When Rb3BiU3Se8 [R-3m] is calculated with r2SCAN+rVV10, the electrons per atom (filled shells, Rb 4p) is 6.0, the band centre from the Fermi level (filled shells, Rb 4p) is -12.18 eV, the electrons per atom (filled shells, Bi 6s) is 2.0, the band centre from the Fermi level (filled shells, Bi 6s) is -11.30 eV, the electrons per atom (filled shells, Bi 6p) is 2.2 and the electrons per atom (filled shells, U 6d) is 2.1. We ran r²SCAN on Ca2MgIn2 [C2/m] and found that its nearest neighbours (Mg–In) is 2.88 Å, its nearest neighbours (In–In) is 2.90 Å and its nearest neighbours (Ca–In) is 3.29 Å. We ran r²SCAN on CuAu-I-type MnIr and found that its largest spin moment within a sphere is 3.42 μB. Experiment gives VOF3 (phase not stated) a density of 2.459 g/cm³ (293 K, pycnometry). We ran r2SCAN+rVV10 on vanadium(V) oxyfluoride [Pm] and found that its energy above hull is 19 meV/atom, its cohesive energy is 4.96 eV/atom and its density is 3.42 g/cm³. We ran r²SCAN on Ba2Rh4SnSb3 [P-4m2] and found that its field gradient Vzz (Ba) is 2.29 ×10²¹ V/m², its field gradient's asymmetry (Ba) is 0.44, its quadrupole coupling size (Ba) is 13.0 MHz, its highest NQR line (Ba) is 6.73 MHz, its field gradient Vzz (Sn) is -13.8 ×10²¹ V/m² and its field gradient's asymmetry (Sn) is 0.00. We ran r²SCAN on Y3PdCu2 [P4/mmm] (remark: metallic, and in good metals electrons carry most of the heat) and found that its electronic thermal conductivity by Wiedemann Franz at 300 K is 28 W/(m K), its bulk over shear modulus is 2.28, its longitudinal sound speed is 4.42 km/s, its transverse sound speed is 2.33 km/s, its mean sound speed is 2.60 km/s, its Debye temperature is 281 K and its minimum lattice thermal conductivity is 0.66 W/(m K). We ran r²SCAN on KF2 [C2] and found that its nearest neighbours (F–F) is 1.95 Å and its nearest neighbours (K–F) is 2.61 Å. We ran HSE on CsSnSbF6 [P3] and found that its calculated least direct gap is 5.88 eV, its calculated band gap with spin-orbit coupling is 5.26 eV and its calculated least direct gap with spin-orbit coupling is 5.82 eV. When K2Y2PuS6 [C2/m] is calculated with r2SCAN+rVV10, the sizes of spin moments (with spin-orbit coupling, Pu) is 3.77 μB and the net spin moment (with spin-orbit coupling) is 3.86 μB per formula unit. We ran r2SCAN+U+rVV10 on Rb2CuCl3F [Amm2] and found that its electrons per atom (filled shells, F 2p) is 5.8 and its band centre from the valence band top (filled shells, F 2p) is -2.89 eV. We ran r²SCAN on VPd2Au [Pmmm] and found that its largest spin moment within a sphere is 1.86 μB. We ran r²SCAN on YRh2Ga2 [I4/mmm] and found that its resistivity times mean free path along worst axis is 15.4 ×10⁻¹⁶ Ω m². When CuTa4S8 [F-43m] is calculated with r²SCAN, the elastic constant (C11) is 134 GPa, the elastic constant (C12) is 76.7 GPa and the elastic constant (C44) is 51.1 GPa. When H-phase Ti2CS is calculated with r²SCAN, the permittivity at 633 nm (ε1) is 0.30 and the permittivity at 633 nm (ε2) is 14. When La4As3S [P2/c] is calculated with r2SCAN+rVV10, the volume is 28.4 Å³ per atom. When NaTl3Mn2Cl8 [P-3m1] is calculated with HSE, the calculated band gap is 4.78 eV.